Ag3B6O10I (space group Pnma, orthorhombic) by r2SCAN -> n(I 5p) per atom summed over filled states 5.2, normalized first moment of the occupied I 5p projected density of states about the VBM -1.88 eV
LaMgNiGa2 (space group Imm2, orthorhombic) by r2SCAN -> n(La 5d) per atom summed over filled states 2.3, centroid of the occupied La 5d PDOS (E_F = 0) -2.08 eV, n(La 4f) per atom summed over filled states 0.2, centroid of the occupied La 4f PDOS (E_F = 0) -1.32 eV, n(Ni 3d) per atom summed over filled states 8.9, centroid of the occupied Ni 3d PDOS (E_F = 0) -1.61 eV
ZnIn2Te2S2 (space group C2, monoclinic) by r²SCAN+rVV10 -> n(Zn 3d) per atom summed over filled states 10, normalized first moment of the occupied Zn 3d projected density of states about the VBM -6.90 eV, n(In 5s) per atom summed over filled states 1.0, normalized first moment of the occupied In 5s projected density of states about the VBM -6.37 eV, n(In 5p) per atom summed over filled states 1.6, n(Te 5s) per atom summed over filled states 1.8
ordered Ge0.0625Si0.9375 (space group P1, triclinic) by r2SCAN -> n(Ge 4s) per atom summed over filled states 1.3, normalized first moment of the occupied Ge 4s projected density of states about the VBM -9.28 eV, n(Ge 4p) per atom summed over filled states 2.8, normalized first moment of the occupied Ge 4p projected density of states about the VBM -3.51 eV, n(Si 3p) per atom summed over filled states 2.8, normalized first moment of the occupied Si 3p projected density of states about the VBM -3.68 eV
AcI2F (space group R3m, rhombohedral) by r²SCAN+rVV10 -> n(Ac 6d) per atom summed over filled states 1.4, normalized first moment of the occupied Ac 6d projected density of states about the VBM -3.16 eV, n(Ac 5f) per atom summed over filled states 0.5, normalized first moment of the occupied Ac 5f projected density of states about the VBM -2.83 eV, n(I 5p) per atom summed over filled states 5.2, normalized first moment of the occupied I 5p projected density of states about the VBM -1.04 eV
RbK2In3Br6 (space group C2/m, monoclinic) by r²SCAN+rVV10 -> n(In 5p) per atom summed over filled states 0.8, n(Br 4p) per atom summed over filled states 5.6, normalized first moment of the occupied Br 4p projected density of states about the VBM -2.07 eV
C5H4O2S3 (space group P21/c) by r²SCAN+rVV10 -> n(C 2p) per atom summed over filled states 2.4, normalized first moment of the occupied C 2p projected density of states about the VBM -6.18 eV, n(H 1s) per atom summed over filled states 0.6, normalized first moment of the occupied H 1s projected density of states about the VBM -6.13 eV, n(O 2p) per atom summed over filled states 4.0, normalized first moment of the occupied O 2p projected density of states about the VBM -5.49 eV
Ni3Ga2 (space group R-3m) by r2SCAN -> n(Ni 3d) per atom summed over filled states 8.9, centroid of the occupied Ni 3d PDOS (E_F = 0) -1.87 eV, n(Ga 4s) per atom summed over filled states 1.1, centroid of the occupied Ga 4s PDOS (E_F = 0) -7.54 eV, n(Ga 4p) per atom summed over filled states 2.5, centroid of the occupied Ga 4p PDOS (E_F = 0) -4.54 eV
AlCr3O6 (space group P-3m1, trigonal) by r²SCAN+U -> n(Al 3p) per atom summed over filled states 0.6, normalized first moment of the occupied Al 3p projected density of states about the VBM -6.40 eV, n(Cr 3d) per atom summed over filled states 4.1, normalized first moment of the occupied Cr 3d projected density of states about the VBM -3.36 eV, n(O 2p) per atom summed over filled states 5.0, normalized first moment of the occupied O 2p projected density of states about the VBM -5.00 eV
C12H16MoO7P (space group P-1, triclinic) by r²SCAN+rVV10 -> n(Mo 4d) per atom summed over filled states 5.2, normalized first moment of the occupied Mo 4d projected density of states about the VBM -2.00 eV, n(H 1s) per atom summed over filled states 0.6, normalized first moment of the occupied H 1s projected density of states about the VBM -6.19 eV, n(C 2p) per atom summed over filled states 2.7, normalized first moment of the occupied C 2p projected density of states about the VBM -5.92 eV
CaY2ScSe4 (space group P2/m, monoclinic) by r2SCAN -> n(Y 4d) per atom summed over filled states 2.2, n(Sc 3d) per atom summed over filled states 1.9, centroid of the occupied Sc 3d PDOS (E_F = 0) -2.94 eV, n(Se 4p) per atom summed over filled states 4.8, centroid of the occupied Se 4p PDOS (E_F = 0) -5.08 eV
SrMg5In6 (space group Cmmm) by r2SCAN -> n(In 5s) per atom summed over filled states 1.5, centroid of the occupied In 5s PDOS (E_F = 0) -5.26 eV, n(In 5p) per atom summed over filled states 2.7, centroid of the occupied In 5p PDOS (E_F = 0) -2.61 eV
Y2AgGa (space group Fm-3m, cubic) by r2SCAN -> n(Y 4d) per atom summed over filled states 2.0, centroid of the occupied Y 4d PDOS (E_F = 0) -2.15 eV, n(Ag 4d) per atom summed over filled states 9.7, centroid of the occupied Ag 4d PDOS (E_F = 0) -5.32 eV, n(Ga 4s) per atom summed over filled states 1.2, centroid of the occupied Ga 4s PDOS (E_F = 0) -6.33 eV
Ag2Zn4Ga5 (space group C2/m) by r2SCAN -> n(Ag 4d) per atom summed over filled states 9.8, centroid of the occupied Ag 4d PDOS (E_F = 0) -5.77 eV, n(Zn 3d) per atom summed over filled states 10, centroid of the occupied Zn 3d PDOS (E_F = 0) -7.89 eV, n(Ga 4s) per atom summed over filled states 1.4, centroid of the occupied Ga 4s PDOS (E_F = 0) -6.25 eV
CsGa(SeO4)2 (space group C2/m, monoclinic) by r2SCAN -> n(Se 4p) per atom summed over filled states 1.4, normalized first moment of the occupied Se 4p projected density of states about the VBM -5.33 eV, n(O 2p) per atom summed over filled states 4.9, normalized first moment of the occupied O 2p projected density of states about the VBM -2.20 eV
KMn3FeO8 (space group Cm) by r²SCAN+U -> n(O 2p) per atom summed over filled states 5.0, normalized first moment of the occupied O 2p projected density of states about the VBM -3.26 eV
NaI (space group Fm-3m) by r²SCAN+rVV10 -> n(I 5p) per atom summed over filled states 5.7, normalized first moment of the occupied I 5p projected density of states about the VBM -0.97 eV
Ti4PdPt (space group P4/mmm, tetragonal) by r2SCAN -> n(Ti 3d) per atom summed over filled states 2.9, centroid of the occupied Ti 3d PDOS (E_F = 0) -1.67 eV, n(Pd 4d) per atom summed over filled states 9.2, centroid of the occupied Pd 4d PDOS (E_F = 0) -4.08 eV, n(Pt 5d) per atom summed over filled states 8.9, centroid of the occupied Pt 5d PDOS (E_F = 0) -4.35 eV
Sc2CuSi (space group Amm2, orthorhombic) by r2SCAN -> n(Sc 3d) per atom summed over filled states 1.8, centroid of the occupied Sc 3d PDOS (E_F = 0) -1.76 eV, n(Cu 3d) per atom summed over filled states 9.6, centroid of the occupied Cu 3d PDOS (E_F = 0) -3.58 eV, n(Si 3p) per atom summed over filled states 3.5, centroid of the occupied Si 3p PDOS (E_F = 0) -2.59 eV
tetragonal perovskite PbVO3 by r²SCAN+U -> n(Pb 6s) per atom summed over filled states 1.8, normalized first moment of the occupied Pb 6s projected density of states about the VBM -6.19 eV, n(Pb 6p) per atom summed over filled states 1.0, normalized first moment of the occupied Pb 6p projected density of states about the VBM -4.09 eV, n(V 3d) per atom summed over filled states 3.0, normalized first moment of the occupied V 3d projected density of states about the VBM -3.59 eV
C14H12ClIN2O4 (space group P-1) by r²SCAN+rVV10 -> n(N 2p) per atom summed over filled states 3.1, normalized first moment of the occupied N 2p projected density of states about the VBM -4.50 eV, n(I 5p) per atom summed over filled states 4.8, normalized first moment of the occupied I 5p projected density of states about the VBM -1.45 eV, n(Cl 3p) per atom summed over filled states 5.0, normalized first moment of the occupied Cl 3p projected density of states about the VBM -2.76 eV
Pt2InS3 (space group P-3m1, trigonal) by r2SCAN -> n(Pt 5d) per atom summed over filled states 8.6, centroid of the occupied Pt 5d PDOS (E_F = 0) -4.46 eV, n(In 5s) per atom summed over filled states 1.6, centroid of the occupied In 5s PDOS (E_F = 0) -4.93 eV, n(In 5p) per atom summed over filled states 1.4, n(S 3p) per atom summed over filled states 4.4
Pd4SnTe (space group Cmcm, orthorhombic) by r2SCAN -> n(Te 5s) per atom summed over filled states 1.8, centroid of the occupied Te 5s PDOS (E_F = 0) -12.30 eV, n(Te 5p) per atom summed over filled states 4.1, centroid of the occupied Te 5p PDOS (E_F = 0) -4.45 eV
TaW14Mo (space group Cmmm, orthorhombic) by r2SCAN -> n(Ta 5d) per atom summed over filled states 4.0, centroid of the occupied Ta 5d PDOS (E_F = 0) -2.83 eV, n(W 5d) per atom summed over filled states 4.9, centroid of the occupied W 5d PDOS (E_F = 0) -3.12 eV, n(Mo 4d) per atom summed over filled states 5.2, centroid of the occupied Mo 4d PDOS (E_F = 0) -3.02 eV
Sr2AgZnF8 (space group P-1, triclinic) by r2SCAN -> n(Ag 4d) per atom summed over filled states 9.3, normalized first moment of the occupied Ag 4d projected density of states about the VBM -2.40 eV, n(Zn 3d) per atom summed over filled states 9.9, normalized first moment of the occupied Zn 3d projected density of states about the VBM -3.94 eV, n(F 2p) per atom summed over filled states 5.7, normalized first moment of the occupied F 2p projected density of states about the VBM -2.76 eV
GdCu2ScO2Se2 (space group P4mm, tetragonal) by r2SCAN -> n(Gd 5d) per atom summed over filled states 1.4, normalized first moment of the occupied Gd 5d projected density of states about the VBM -4.63 eV, n(Gd 4f) per atom summed over filled states 7.1, normalized first moment of the occupied Gd 4f projected density of states about the VBM -4.77 eV, n(Cu 3d) per atom summed over filled states 9.8, normalized first moment of the occupied Cu 3d projected density of states about the VBM -2.17 eV
NaNp2Cl8 (space group C2/m) by r²SCAN+U -> n(Np 6d) per atom summed over filled states 1.9, n(Np 5f) per atom summed over filled states 3.9, normalized first moment of the occupied Np 5f projected density of states about the VBM -1.28 eV, n(Cl 3p) per atom summed over filled states 5.4, normalized first moment of the occupied Cl 3p projected density of states about the VBM -2.86 eV
RhSi (space group Pnma, orthorhombic) by r2SCAN -> n(Rh 4d) per atom summed over filled states 8.4, centroid of the occupied Rh 4d PDOS (E_F = 0) -3.37 eV, n(Si 3p) per atom summed over filled states 2.6, centroid of the occupied Si 3p PDOS (E_F = 0) -4.39 eV
MnRhSn (space group P63/mmc) by r2SCAN -> n(Mn 3d) per atom summed over filled states 5.5, centroid of the occupied Mn 3d PDOS (E_F = 0) -3.28 eV, n(Rh 4d) per atom summed over filled states 8.6, centroid of the occupied Rh 4d PDOS (E_F = 0) -2.66 eV, n(Sn 5s) per atom summed over filled states 1.4, centroid of the occupied Sn 5s PDOS (E_F = 0) -8.52 eV
HfZrTiNi4As4 (space group Pm, monoclinic) by r2SCAN -> n(Ni 3d) per atom summed over filled states 8.9, centroid of the occupied Ni 3d PDOS (E_F = 0) -2.33 eV, n(As 4s) per atom summed over filled states 1.5, centroid of the occupied As 4s PDOS (E_F = 0) -12.33 eV, n(As 4p) per atom summed over filled states 3.8, centroid of the occupied As 4p PDOS (E_F = 0) -4.53 eV
YAgIn (space group P-6m2, hexagonal) by r2SCAN -> n(In 5p) per atom summed over filled states 2.6, centroid of the occupied In 5p PDOS (E_F = 0) -2.20 eV
NiPdPtSn (space group P4/nmm) by r2SCAN -> n(Sn 5s) per atom summed over filled states 1.4, centroid of the occupied Sn 5s PDOS (E_F = 0) -8.59 eV, n(Sn 5p) per atom summed over filled states 2.7, centroid of the occupied Sn 5p PDOS (E_F = 0) -4.55 eV